Compound  Case  Functional  Remark  Decadic logarithm of the ZPVE-corrected rate constant of the reverse reaction in s⁻¹ at 125 °C  Decadic logarithm of the ZPVE-corrected rate constant of the reverse reaction in s⁻¹ at 400 °C
Si dangling bond with two Si and one O back bonds near the interface of Si(001) with a HfO2/SiO2 stack  0.6 Å into the Si from interface 1, the upper (001) face of Si against SiO2, total charge 0, reaction: Si-H → bare Si + H in a nearby bond  r2SCAN + transition-state theory with a kT/h prefactor  one path at one site in one model; the products have a lower arrangement; the same calculation in HSE06 missed its lab check  5.2  8.6
regular Si-Si bond site in the near-interface region of SiO2 on (001)-oriented Si0.75Ge0.25 pseudomorphically strained to Si  1.6 Å into the Si0.75Ge0.25 from interface 1, total charge 0, reaction: Si-Si + HF → Si-F + H-Si  r2SCAN+rVV10 + transition-state theory with a kT/h prefactor  one path at one site in one model; the products have a lower arrangement; not checked against measurements  -6.4  1.7
regular Si-O bond near the interface of SiO2 on Si(001)  0.7 Å into the amorphous SiO2 from interface 1, total charge 0, reaction: among the atoms of Si-O + H2O, a step that breaks O-H and forms Si-O and O-H  r2SCAN + transition-state theory with a kT/h prefactor  one path at one site in one model; a more direct path may be much lower; not checked against measurements  9.9  11.4